DFT results

hexagonal Cd1 Cu1 Dy1 (P-62m, hexagonal)
functional: r2SCAN meta-GGA
mean Bader basin volume (Dy): 18.0 Å³
mean Bader basin volume (Cu): 20.0 Å³
mean Bader basin volume (Cd): 23.3 Å³

La2Rh3AgSb4 (P-4m2)
functional: r2SCAN meta-GGA
mean Bader basin volume (La): 23.0 Å³
mean Bader basin volume (Rh): 21.4 Å³
mean Bader basin volume (Ag): 19.9 Å³
mean Bader basin volume (Sb): 23.6 Å³